compound, space group, case, method, remark, isotropic hyperfine parameter a(⁶⁹Ga) [MHz], axial hyperfine coupling constant b of ⁶⁹Ga (with A∥ = a + 2b) [MHz]
wurtzite gallium nitride, P6_3mc, "N vacancy defect, charge +2, spin 1/2, about C3v symmetry, nucleus: Ga with 4 N at 1.94 to 1.95 Å, 3.25 Å from the atom with the most spin", r2SCAN on HSE06 geometries, "this charge is never the stable one; rough, as it's sensitive to the k-mesh; the isotropic part lacks core polarization; in a test radical the isotropic part was over 25% off the all-electron value", 24.8, 0.86